amorphous Al70Hf22Si8 oxynitride with 34% N was studied in r2SCAN+rVV10 (remark: a learned potential made the glass), where its ε∞ equals 3.81 and its relative permittivity εr (static) equals 12.7. a-As0.16Se0.84 was studied in r2SCAN+rVV10 (remark: a learned potential made the glass), where its ε∞ equals 7.69 and its relative permittivity εr (static) equals 9.56. Within r2SCAN+rVV10, a-As0.11Sb0.42Se0.47 (remark: a learned potential made the glass) is found to have an ε∞ of 13.1 and a relative permittivity εr (static) of 31.1. a-Ge0.27As0.38Se0.35 was studied in r2SCAN+rVV10 (remark: a learned potential made the glass), where its ε∞ equals 10.2 and its relative permittivity εr (static) equals 14.0. Within r2SCAN+rVV10, a-AlBOxNy (Al:B = 67:33, O:N = 62:38) (remark: a learned potential made the glass) is found to have an ε∞ of 3.19 and a relative permittivity εr (static) of 8.19. Within r2SCAN+rVV10, a-Ge–Si–Te (25 at.% Ge, 25 at.% Si and 50 at.% Te) (remark: a learned potential made the glass) is found to have an ε∞ of 13.2 and a relative permittivity εr (static) of 21.4. amorphous Ge28Se49Te23 was studied in r2SCAN+rVV10 (remark: a learned potential made the glass), where its ε∞ equals 8.41 and its relative permittivity εr (static) equals 12.8. Within r2SCAN+rVV10, amorphous Zr57Mg43 oxide (remark: a learned potential made the glass) is found to have an ε∞ of 3.99 and a relative permittivity εr (static) of 19.1. Within r2SCAN+rVV10, amorphous Ta75Ba13Ge12 oxide (remark: a learned potential made the glass) is found to have an ε∞ of 4.06 and a relative permittivity εr (static) of 18.0. a-Si0.85Al0.15O1.925 was studied in r2SCAN+rVV10 (remark: a learned potential made the glass), where its ε∞ equals 2.23 and its relative permittivity εr (static) equals 4.30. Within r2SCAN+rVV10, amorphous Si70Ge30 oxide (remark: a learned potential made the glass; the cells have voids) is found to have an ε∞ of 2.30 and a relative permittivity εr (static) of 4.40. Within r2SCAN+rVV10, amorphous Ge23In17Se60 (remark: a learned potential made the glass) is found to have an ε∞ of 8.03 and a relative permittivity εr (static) of 15.3. Within r2SCAN+rVV10, a-SiYBOxNy (Si:Y:B = 77:18:5, O:N = 57:43) (remark: a learned potential made the glass) is found to have an ε∞ of 3.26 and a relative permittivity εr (static) of 8.17. a-Ge0.32Si0.29Te0.39 was studied in r2SCAN+rVV10 (remark: a learned potential made the glass), where its ε∞ equals 14.7 and its relative permittivity εr (static) equals 20.4. Hf₁₃.₆Nb₁₁.₃La₅.₈Si₁.₆O₆₇.₆ glass was studied in r2SCAN+rVV10 (remark: a learned potential made the glass), where its ε∞ equals 4.29 and its relative permittivity εr (static) equals 21.1. Within r2SCAN+rVV10, a-Zn0.65Ge0.25W0.1O1.45 (remark: a learned potential made the glass) is found to have an ε∞ of 3.67 and a relative permittivity εr (static) of 11.8.